First-principles data

r²SCAN+rVV10 predicts that H2 adsorbed on Si(100)-(2×1), with one H on each dimer atom, carrying the product of Mo(CO)6 → Mo(CO)5* + CO (1.18 nm² cell) has a change in the cell's dipole moment on adsorption (positive if its positive end points outward) of -0.01 e Å, a zero-point energy (ZPE) contribution to the adsorption energy of 0.03 eV and an adsorption entropy from harmonic vibrational frequencies at 250 °C and 1 bar of -58 J/(mol K). r²SCAN+rVV10 predicts that MoO2Br2 adsorbed on OH-terminated amorphous SiO₂ (4.1 OH nm⁻²) (1.45 nm² cell) (remark: one patch of a glass that a learned potential made; the slab has a lower form) has a change in the cell's dipole moment on adsorption (positive if its positive end points outward) of -0.02 e Å, a zero-point energy (ZPE) contribution to the adsorption energy of 0.04 eV and an adsorption entropy from harmonic vibrational frequencies at 250 °C and 1 bar of -190 J/(mol K). r²SCAN+rVV10 predicts that bis(ethylcyclopentadienyl)ruthenium adsorbed on amorphous MoO3 with 4.1 OH per nm² (a model of molybdenum's native oxide) (1.46 nm² cell) (remark: an electron probably moves on adsorption; its electronic state is in doubt; one patch of a glass that a learned potential made; the adsorbed molecule is an ion) has a change in the cell's dipole moment on adsorption (positive if its positive end points outward) of 1.24 e Å, a zero-point energy (ZPE) contribution to the adsorption energy of 0.03 eV and an adsorption entropy from harmonic vibrational frequencies at 250 °C and 1 bar of -168 J/(mol K). r²SCAN+rVV10 predicts that pinacolborane adsorbed on bare TiN(100) slab (1.16 nm² cell) has a change in the cell's dipole moment on adsorption (positive if its positive end points outward) of 0.18 e Å, a ΔΦ_ads of -0.32 eV, a zero-point energy (ZPE) contribution to the adsorption energy of 0.01 eV and an adsorption entropy from harmonic vibrational frequencies at 250 °C and 1 bar of -197 J/(mol K). r²SCAN+rVV10 gives methoxytrimethylsilane adsorbed on clean molybdenum (110) surface (1.12 nm² cell) a change in the cell's dipole moment on adsorption (positive if its positive end points outward) of 0.79 e Å, a ΔΦ_ads of -1.30 eV, a zero-point energy (ZPE) contribution to the adsorption energy of -0.02 eV and an adsorption entropy from harmonic vibrational frequencies at 250 °C and 1 bar of -189 J/(mol K). r²SCAN+rVV10 predicts that Mo(C6H6)2 adsorbed on β-Si₃N₄(0001) with surface group densities of 6.0 nm⁻² (OH) and 6.0 nm⁻² (NH) (1.50 nm² cell) (remark: the slab has a lower form) has a change in the cell's dipole moment on adsorption (positive if its positive end points outward) of 0.63 e Å, a zero-point energy (ZPE) contribution to the adsorption energy of 0.04 eV and an adsorption entropy from harmonic vibrational frequencies at 250 °C and 1 bar of -166 J/(mol K). r²SCAN+rVV10 predicts that HfI4 adsorbed on amorphous WO3 with 4.1 OH per nm² (a model of tungsten's native oxide) (1.46 nm² cell) (remark: one patch of a glass that a learned potential made) has a change in the cell's dipole moment on adsorption (positive if its positive end points outward) of -0.16 e Å, a zero-point energy (ZPE) contribution to the adsorption energy of 0.01 eV and an adsorption entropy from harmonic vibrational frequencies at 250 °C and 1 bar of -192 J/(mol K). r²SCAN+rVV10 gives thiophene adsorbed on OH-terminated amorphous Al₂O₃ (7.2 OH nm⁻²) (1.11 nm² cell) (remark: includes a surface proton's move; one patch of a glass that a learned potential made; the slab has a lower form) a change in the cell's dipole moment on adsorption (positive if its positive end points outward) of 0.01 e Å, a zero-point energy (ZPE) contribution to the adsorption energy of 0.04 eV and an adsorption entropy from harmonic vibrational frequencies at 250 °C and 1 bar of -149 J/(mol K). r²SCAN+rVV10 predicts that trichloro(cyclopentadienyl)hafnium adsorbed on OH-terminated amorphous Ta₂O₅ (4.7 OH nm⁻²) (1.27 nm² cell) (remark: includes a surface proton's move; one patch of a glass that a learned potential made; the slab has a lower form) has a change in the cell's dipole moment on adsorption (positive if its positive end points outward) of -0.45 e Å, a zero-point energy (ZPE) contribution to the adsorption energy of 0.07 eV and an adsorption entropy from harmonic vibrational frequencies at 250 °C and 1 bar of -209 J/(mol K). r²SCAN+rVV10 predicts that trimethylamine adsorbed on clean copper (111) surface (0.88 nm² cell) has a change in the cell's dipole moment on adsorption (positive if its positive end points outward) of 0.59 e Å, a ΔΦ_ads of -1.20 eV, a zero-point energy (ZPE) contribution to the adsorption energy of 0.04 eV and an adsorption entropy from harmonic vibrational frequencies at 250 °C and 1 bar of -159 J/(mol K). r²SCAN+rVV10 gives Mo(CO)6 adsorbed on 4H-SiC(0001), with one H on each top Si atom (0.98 nm² cell) (remark: on the hexagonally stacked one of this polytype's two terraces) a change in the cell's dipole moment on adsorption (positive if its positive end points outward) of 0.01 e Å, a zero-point energy (ZPE) contribution to the adsorption energy of 0.01 eV and an adsorption entropy from harmonic vibrational frequencies at 250 °C and 1 bar of -161 J/(mol K). r²SCAN+rVV10 predicts that bis(cyclopentadienyl)ruthenium adsorbed on (2×2)-O/Ru(0001) with 1/4 ML of O at hcp sites (1.01 nm² cell) has a change in the cell's dipole moment on adsorption (positive if its positive end points outward) of 0.66 e Å, a ΔΦ_ads of -1.18 eV, a zero-point energy (ZPE) contribution to the adsorption energy of -0.03 eV and an adsorption entropy from harmonic vibrational frequencies at 250 °C and 1 bar of -167 J/(mol K). r²SCAN+rVV10 gives H2 adsorbed on a full inhibitor layer of bis(dimethylamino)dimethylsilane (bound by SiMe2(NMe2)2 + H* → SiC4H12N* + C2H7N; 1.7 per nm²) on OH-terminated amorphous HfO₂ (6.7 OH nm⁻²) (1.19 nm² cell) (remark: one patch of a glass that a learned potential made) a change in the cell's dipole moment on adsorption (positive if its positive end points outward) of 0.00 e Å, a zero-point energy (ZPE) contribution to the adsorption energy of 0.04 eV and an adsorption entropy from harmonic vibrational frequencies at 250 °C and 1 bar of -57 J/(mol K). r²SCAN+rVV10 predicts that dicarbonyl(methylcyclopentadienyl)(nitrosyl)molybdenum adsorbed on OH-terminated amorphous TiO₂ (4.1 OH nm⁻²) (1.46 nm² cell) (remark: one patch of a glass that a learned potential made) has a change in the cell's dipole moment on adsorption (positive if its positive end points outward) of 0.38 e Å, a zero-point energy (ZPE) contribution to the adsorption energy of 0.03 eV and an adsorption entropy from harmonic vibrational frequencies at 250 °C and 1 bar of -197 J/(mol K). r²SCAN+rVV10 gives bis(ethylcyclopentadienyl)ruthenium adsorbed on amorphous InGaZnO4 with 6.9 OH per nm² (1.16 nm² cell) (remark: crowded by its periodic images; one patch of a glass that a learned potential made; the slab has a lower form) a change in the cell's dipole moment on adsorption (positive if its positive end points outward) of 0.26 e Å, a zero-point energy (ZPE) contribution to the adsorption energy of 0.04 eV and an adsorption entropy from harmonic vibrational frequencies at 250 °C and 1 bar of -191 J/(mol K). r²SCAN+rVV10 gives NH3 adsorbed on a full inhibitor layer of acetic acid (bound by AcOH → C2H3O2* + ½ H2; 7.4 per nm²) on bare W(110) (1.48 nm² cell) a change in the cell's dipole moment on adsorption (positive if its positive end points outward) of 0.20 e Å, a ΔΦ_ads of -0.25 eV, a zero-point energy (ZPE) contribution to the adsorption energy of 0.04 eV and an adsorption entropy from harmonic vibrational frequencies at 250 °C and 1 bar of -93 J/(mol K). r²SCAN+rVV10 predicts that H2 adsorbed on hydroxylated monoclinic ZrO2(-111), with 4.5 bridging OH per nm², carrying the product of O-H* + RuO4 → O-RuO3(OH)* (1.33 nm² cell) has a change in the cell's dipole moment on adsorption (positive if its positive end points outward) of 0.03 e Å, a zero-point energy (ZPE) contribution to the adsorption energy of 0.08 eV and an adsorption entropy from harmonic vibrational frequencies at 250 °C and 1 bar of -86 J/(mol K). r²SCAN+rVV10 gives butanethiol adsorbed on adsorbate-free (111) surface of CoSi₂ whose outermost trilayer is Si-Co-Si (1.10 nm² cell) a change in the cell's dipole moment on adsorption (positive if its positive end points outward) of 0.59 e Å, a ΔΦ_ads of -0.96 eV, a zero-point energy (ZPE) contribution to the adsorption energy of 0.04 eV and an adsorption entropy from harmonic vibrational frequencies at 250 °C and 1 bar of -185 J/(mol K). r²SCAN+rVV10 gives bis(dimethylamino)dimethylsilane adsorbed on OH-terminated disordered RuO₂ layer on Ru(0001) at 3.8 OH/nm², modelling native ruthenium oxide (1.57 nm² cell) (remark: includes a change of the surface's moments; includes a rearrangement of the surface; one patch of a glass that a learned potential made) a change in the cell's dipole moment on adsorption (positive if its positive end points outward) of 0.93 e Å, a ΔΦ_ads of -1.06 eV, a zero-point energy (ZPE) contribution to the adsorption energy of 0.12 eV and an adsorption entropy from harmonic vibrational frequencies at 250 °C and 1 bar of -232 J/(mol K).